Simulation summary

1. KOTl in C2/m, no. 12: DFT (PBEsol) low-frequency dielectric constant 10.2
2. BGaN2 in P3m1, no. 156, +2% equibiaxial strain in (0001): DFT (PBEsol) low-frequency dielectric constant 11.5
3. Br6PtSr in R-3, no. 148: DFT (PBEsol) low-frequency dielectric constant 8.7
4. C13H11Br2N2Sb in Cm, at 4 GPa: DFT (PBEsol) low-frequency dielectric constant 6.1
5. LaLuO3 in P3m1: DFT (PBEsol) low-frequency dielectric constant 21.1; vs experiment: LaLuO3 (perovskite, Pnma): static permittivity 22 (single crystal)
6. Bi2LiNbO6 in R3, no. 146: DFT (PBEsol) low-frequency dielectric constant 32.2
7. AgBa2GaO4 in P4/mmm, no. 123: DFT (PBEsol) low-frequency dielectric constant 19.4
8. Cd4MgSTe4 in I-4m2, no. 119: DFT (PBEsol) (remark: doubtful) low-frequency dielectric constant 10.9
9. H6K2Pd in Fm-3m, no. 225: SOGGA low-frequency dielectric constant 5.9
10. CsNa2AsO4 in I-42m: DFT (PBEsol) low-frequency dielectric constant 6.8
11. AlLiMg2Se4 in I-4, no. 82: DFT (PBEsol) low-frequency dielectric constant 7.4
12. GaSeTe in P1, no. 1: DFT (PBEsol) (remark: doubtful) low-frequency dielectric constant 32.3